Computed values

nitrogen vacancy near the SiO2/GaN(1-100) interface (6.2 Å from the interface 2 plane, in GaN, coordinated to 4 Ga) was studied in HSE06 (remark: one site in one model; shallow levels aren't counted), where its charge state with minimum formation energy at the GaN VBM equals 3 e and its stable defect charge state at EF = EC of GaN equals -1 e.
Within HISS, an N vacancy with added F near the interface of pseudomorphic Al0.25Ga0.75N on GaN(0001) (Al0.25Ga0.75N/GaN interface 1, gallium-polar (0001) orientation of the GaN, 1.6 Å into the GaN) (remark: one site in one model; shallow levels aren't counted) is found to have a charge state with minimum formation energy at the GaN VBM of 2 e and a stable defect charge state at EF = EC of GaN of 0.00 e.
an N vacancy near the interface of Si3N4 on the polar faces of GaN (5.3 Å into the amorphous Si3N4 from interface 2, the N face, (000-1), of GaN against Si3N4, at a site bonded to 3 Si) was studied in HISS (remark: one site in one model; shallow levels aren't counted; includes a wider rearrangement of the stack; the defect moves or rebonds away from this site), where its charge state with minimum formation energy at the GaN VBM equals 3 e and its stable defect charge state at EF = EC of GaN equals -1 e.
Within TASK, a Ga dangling bond (backed by three N) with Ge in place of the Ga near the interface of Al2SiO5 on GaN(0001) (Al2SiO5/GaN interface 1, gallium-polar (0001) orientation of the GaN, 0.8 Å into the GaN) (remark: one site in one model; shallow levels aren't counted) is found to have a charge state with minimum formation energy at the GaN VBM of 2 e and a stable defect charge state at EF = EC of GaN of 0.00 e.
an O vacancy with added H near the interface of Al2O3 on GaN(0001) (Ga-face (0001) GaN/a-Al2O3 interface 1, 0.8 Å into the Al2O3) was studied in HSE06 (remark: one site in one model; shallow levels aren't counted; the passivant doesn't stay bonded at the defect; includes a wider rearrangement of the stack; its depth differs with its charge), where its charge state with minimum formation energy at the GaN VBM equals 3 e and its stable defect charge state at EF = EC of GaN equals 1 e.
Within r2SCAN, H_i near the interface of Al0.5Ga0.5N grown pseudomorphically on GaN(0001) (5.3 Å inside GaN from interface 1, where its (0001) Ga face meets Al0.5Ga0.5N, bonds to 1 N in charge state +1 and to 3 Ga in charge state -1) (remark: one site in one model; shallow levels aren't counted) is found to have a charge state with minimum formation energy at the GaN VBM of 1 e and a stable defect charge state at EF = EC of GaN of -1 e.